Within r2SCAN+SOC, LaNiSb2 (P4/nmm) (+1% biaxial strain in the (110) plane) is found to have a calculated band gap of 0.00 eV.